{"formula": "gallium phosphide", "case": "Ga-site Hf, charge -1, spin 1, about C3v symmetry, nucleus: P with 3 Ga at 2.34 Å and 1 Hf at 2.49 Å, 2.49 Å from the atom with the most spin", "xc": "DD-PBE0 on HSE06 geometries", "spin density integrated over the atom's Voronoi cell [electrons]": 0.058}
{"formula": "SiO2(101) (α-cristobalite, 4.9 single silanols/nm²)", "case": "band of the O-H stretch of weakly hydrogen-bonded OH bonded to Hf and Si (one mode per cell) at the reacting site after the step B-O-H* + HfCl4 → B-O-HfCl3* + HCl (earlier: BCl3 binds at O-H and loses Cl as HCl, then H2O replaces the grafted group's Cl with OH, releasing HCl (twice)), 1.6 nm² cell", "xc": "r2SCAN+rVV10", "remark": "such values missed their lab check in r2SCAN+rVV10; the product may have lower forms; rough for a hydrogen-bonded group", "anharmonic frequency (Morse estimate) [cm⁻¹]": 3395}
{"formula": "amorphous In-Ga-Zn oxide (In:Ga:Zn = 4:1:1)", "case": "In atom (bonded to 6 O; 3.70 Å from the defect) at interstitial H (charge -1; as H on metal; nearest metals Zn at 1.6 Å, In at 1.9 Å, Ga at 2.8 Å, In at 2.9 Å and Ga at 3.0 Å)", "xc": "r2SCAN meta-GGA", "remark": "such values missed their lab check, which had only other elements; a learned potential made the glass; usually not the lowest form at this charge; includes a lasting rearrangement of the glass; the sign means little, as η is near 1", "¹¹⁵In NQCC (C_Q) [MHz]": -108, "EFG asymmetry parameter η": 0.93}
{"formula": "amorphous In-Zn oxide (In:Zn = 1:3)", "case": "O atom (bonded to 3 In and 1 Zn at 1.95 to 2.31 Å), defect-free, quenched sample 7", "xc": "LAK on r2SCAN geometries", "remark": "such values missed their lab check; a learned potential made the glass", "¹⁷O NMR quadrupolar coupling parameter C_Q [MHz]": 2.38}
{"formula": "RuCl4 adsorbed on Ru/Si-terminated CsCl-type RuSi(110) precovered with 4.1 N(CH3)2 per nm²", "case": "0.97 nm² cell", "xc": "rev-vdW-DF2", "remark": "the surface itself rearranges; the layer rearranges into a higher form than its reference, and a lower one may exist; an adsorbed state may be short-lived", "Bader charge on the adsorbate (net) [e]": -1.54, "adsorption-induced work function shift Δφ [eV]": 1.17, "maximum harmonic vibrational wavenumber of the adsorbate [cm⁻¹]": 403}
{"formula": "amorphous In-Ga mixed oxide with a molar In-to-Ga ratio of 1:2", "case": "Ga atom (bonded to 4 O; to 5 O without the defect; 3.27 Å from the defect) at interstitial H (charge -1; as H on metal; nearest metals Ga at 1.5 Å, Ga at 2.8 Å, Ga at 3.0 Å, Ga at 3.3 Å and In at 3.4 Å)", "xc": "r2SCAN meta-GGA", "remark": "such values missed their lab check; a learned potential made the glass; usually not the lowest form at this charge", "⁷¹Ga quadrupolar coupling constant C_Q [MHz]": 14.0, "EFG asymmetry parameter η": 0.54}
{"formula": "ScAl", "sg": "Pm-3m", "case": "K diffusion via vacancies, on Sc's site, paired with a vacancy of Sc", "xc": "r2SCAN meta-GGA", "remark": "this method missed its lab check; the whole cell distorts, so it may depend on the cell's size; may not be converged with the cell's size; an upper bound", "activation energy of diffusion at a fixed vacancy concentration [eV]": 1.74}
{"formula": "Ti2CN", "sg": "I41/amd", "case": "Ti-vacancy-assisted migration of Ti-site Bi, an ordered alloy", "xc": "r2SCAN meta-GGA", "remark": "this method missed its lab check; diffusion in real samples may be far faster", "activation energy of diffusion with equilibrium vacancies, referenced to bulk Ti [eV]": 9.47}
{"formula": "bare Si(100), with buckled dimers (p(2×2))", "case": "C atom (bonded to 3 H and N; one of 8 alike) of intact adsorbed Ti(NMe2)4, coverage 0.85 per nm²", "xc": "HSE06 ΔSCF on r2SCAN+rVV10 geometries", "remark": "not checked against measurements; partly dissociated, with a bond stretched by over 18%", "C 1s BE shift, ref. C bonded to 3 H and N in gaseous Ti(NMe2)4, averaged over 8 such atoms [eV]": -0.12}
{"formula": "hydroxylated α-Al2O3(0001), with 15.3 bridging OH per nm²", "case": "surface O atom (bonded to H and 2 Al, and to Ga of the adsorbate; donating 2 H bonds to O; 0.1 Å above the adsorbate-free surface's top heavy atom) beside the adsorbed product of the step O-H* + GaEt3 → O-GaEt2* + C2H6, coverage 0.73 per nm²", "xc": "HSE06 ΔSCF on r2SCAN+rVV10 geometries", "remark": "its lab check passed, but had no case like this; the product may have lower forms", "O 1s core ionization energy (relative to the vacuum level of the surface with no adsorbate, calibrated using one experimental peak) [eV]": 536.17, "O 1s core-level shift with respect to the substrate line [eV]": 2.01}
{"formula": "gaseous GeMe2Br2", "case": "name: dibromodimethylgermane", "xc": "binary-encounter-Bethe (BEB) theory on G0W0 levels//ωB97X-D3(BJ)", "remark": "not checked against measurements", "electron ionization (EI) cross-section peak energy [eV]": 64}
{"formula": "SrTiO3 glass", "case": "reaction Ti-O + H2 → Ti-H + H-O of one molecule with one Ti-O bond, at one 1.84 Å bond picked for a low product, with the attacked Ti bonded to 5 O, and the leaving O to 1 Ti and 4 Sr at angles of 89°, 95°, 105° and 159° to the bond", "xc": "r2SCAN+rVV10", "remark": "a learned potential made the glass; reducing the cations instead may be far more favourable; the attacked bond doesn't fully break", "calculated Eg(Γ) at the transition state [eV]": 3.62, "calculated supercell band gap at Γ in the product state [eV]": 3.43}